First-principles data

- Pt$_{2}$Cu$_{3}$Zn$_{3}$ (space group Pmmm, No. 47): DFT-r2SCAN resistivity times mean free path along worst axis 12.5 ×10⁻¹⁶ Ω m²
- LaNi2GaSn (space group P4/nmm): DFT-r2SCAN resistivity times mean free path along worst axis 19.0 ×10⁻¹⁶ Ω m²
- CaPt2GaAl (space group I-4m2): DFT-r2SCAN resistivity times mean free path along worst axis 21.7 ×10⁻¹⁶ Ω m²
- MgHfPd$_{6}$ (space group P4/mmm, No. 123): DFT-r2SCAN resistivity times mean free path along worst axis 13.1 ×10⁻¹⁶ Ω m²
- Ba3Rh8B6 (space group Fmmm): DFT-r2SCAN resistivity times mean free path along worst axis 31.4 ×10⁻¹⁶ Ω m²
- HgBiSb (space group C2/m, No. 12): r2SCAN+rVV10 resistivity times mean free path along worst axis 44.2 ×10⁻¹⁶ Ω m²
- V$_{2}$Pd$_{8}$Zn (space group C2/m, No. 12): DFT-r2SCAN resistivity times mean free path along worst axis 25.1 ×10⁻¹⁶ Ω m²
- ScPtGaSi (space group Cmc21): DFT-r2SCAN resistivity times mean free path along worst axis 24.3 ×10⁻¹⁶ Ω m²